Simulation summary

## AgGaTeSe (I212121)
r²SCAN+rVV10 results
calculated band gap: 0.78 eV